Computed values

Formula  Theory  Stretched W-C bond length in the TS geometry (bond breaking) [Å]  Magnitude of the TS imaginary frequency with the slab atoms held fixed [cm^-1]  net Bader charge on the adsorbate in the activated complex [e]  Change in forward activation energy on including zero-point energy [eV]
W(CH3)4* dissociation into W(CH3)3* and CH3* on W(110)  rev-vdW-DF2  2.95  150  -1.05  -0.04